[PBEsol] zinc-blende gallium antimonide in F4̄3m, cubic, Co(Ga), q = -1, 3 unpaired spins: Co–Sb distance to the 4 nearest Sb neighbors = 2.48 Å